amorphous In-Ga-Zn-O (In:Ga:Zn = 3:2:1), O atom (bonded to 4 In; 3.58 Å from the defect) at interstitial H (charge +1; as a hydroxyl; nearest metals Zn at 2.4 Å, In at 2.5 Å, Zn at 2.5 Å, Ga at 2.6 Å and Zn at 2.7 Å) by HSE06 on r2SCAN geometries (remark: such values missed their lab check; a learned potential made the glass; the sign means little, as η is near 1) → ¹⁷O QCC (C_Q) 2.47 MHz
amorphous Ga-Zn oxide (Ga:Zn = 2:1), Zn atom (with a share of the trapped electrons; neighbours O at 1.94, 1.96 and 2.25 Å; nearest metal Zn at 2.42 Å; 1.64 Å from the defect) at an O vacancy (charge 0; the missing O was bonded to 2 Ga and 2 Zn; nearest metals Zn at 1.6 Å, Zn at 1.6 Å, Ga at 1.9 Å, Ga at 2.5 Å and Ga at 3.5 Å) by LAK on r2SCAN geometries (remark: such values missed their lab check; a learned potential made the glass) → ⁶⁷Zn NQCC (C_Q) 26.5 MHz, asymmetry parameter of the nuclear quadrupole interaction 0.22